Computed values

crystal, symmetry, case, functional, remark, cell volume per atom [Å^3/atom]
IrRhAl2, P4/mmm, under biaxial strain of -1% in the (001) plane, PET-OMat-S (machine-learned potential), -, 13
La4MnFeO8, Cmmm, -, PBE+U, -, 15
Na2TiCrO6, P4/mmm, -, r²SCAN, -, 11
ordered In0.5Al0.5P0.5As0.5, P3m1, -, PBE+D3, -, 25
Y2CdS4, Fd-3m, at 1.5 GPa, PET-MAD-S 1.6 (machine-learned potential), -, 25
ordered Hf0.5Zr0.5Ge0.5Si0.5O4, I-4, -, SevenNet-0 (machine-learned potential), -, 10
In2Ga2NAs3, Pm, under biaxial strain of +1% in the (100) plane, DFT-LDA, -, 22
ordered ZrS0.5Se1.5, P-3m1, P-3m1 atomic arrangement with 25% mixed pairs, GFN1-xTB (tight binding), doubtful: it relaxed to a cell whose proportions differ from the given one's by over 8%, 24
Zr3Mo2AlN6, P3m1, -3% uniaxial strain along [0001], GGA-PBEsol, -, 11
Si7C3, R3m, under biaxial strain of -1.5% in the (0001) plane, BLYP, -, 14
KLaSn2O6, P4/mmm, -, GGA-PBE, -, 14
CsRbPdBr5F, Imm2, -, GGA-PBEsol, -, 31